First-principles data

PBEsol run on Mg2Pd8Zn in P4/mmm finished: DOS near EF (about ±0.4 eV) = 0.737 states/eV per atom
r2SCAN run on Fe3PtPdNi3 in P4mm, neutral Pt-on-Pd antisite, periodic cell with 32 atoms finished: DOS near EF (about ±0.4 eV) = 0.722 states/eV per atom, spin polarization near EF = -61.42 %, total magnetic moment per cell = 48.21 Bohr magnetons, maximum local spin moment = 3.261 Bohr magnetons
r2SCAN+rVV10 run on Ti3Co2Si3 in Cmcm finished: DOS near EF (about ±0.4 eV) = 0.731 states/eV per atom
r2SCAN+SOC run on Ba8Pt2Pd3 in C2/m finished: DOS near EF (about ±0.4 eV) = 0.523 states/eV per atom